First-principles data

| crystal | system | functional | max. bond angle C-Ga-P [deg] |
|---|---|---|---|
| gaseous GaMe3(PMe3)⁺ | doublet, cation of: trimethyl(trimethylphosphine)gallium | ωB97X-D3(BJ) | 110 |